| Formula | Space group | Functional | Remark | Total energy with respect to the I-4m2-ordered phase [meV per atom] |
|---|---|---|---|---|
| RbNaCdTe2 | Cm, no. 8 | r2SCAN meta-GGA | doubtful: it includes the strain energy of another functional's geometry | 6.423 |
| Sn3GeSi2 | C2221 | HSEsol | doubtful: it includes the strain energy of another functional's geometry | -0.464 |
| ordered In0.2Ga0.4Al0.4P | C2221, no. 20 | GFN1-xTB (tight binding) | - | -38.19 |